{"formula": "NaCaClBr2", "sg": "Cmcm", "xc": "PBE0", "calculated smallest direct gap [eV]": 6.255}
{"formula": "MoV₂TaO₆", "sg": "R3", "case": "(0001) in-plane biaxial strain of -1.6%", "xc": "r2SCAN", "remark": "doubtful", "volume [Å³/atom]": 11}
{"formula": "GaNb₂C MAX phase", "sg": "P6₃/mmc", "case": "ε_[112̄0] = +1.6%, uniaxial", "xc": "rev-vdW-DF2", "calculated band gap [eV]": 0.0}
{"formula": "Co₅Si", "sg": "Cmmm", "case": "spin polarization neglected", "xc": "MGGAC", "density of states within about 0.4 eV of the Fermi level [states/eV per atom]": 1.322}